spinel V<sub>3</sub>O<sub>4</sub> by r2SCAN meta-GGA => volumetric swelling on lithium uptake 0.7 %, average Li intercalation voltage 0.66 V, average binding energy of interstitial Li 0.66 eV, lithium uptake in atoms per formula unit 1, ΔE vs. competing phases (Li-filled host) 118 meV per atom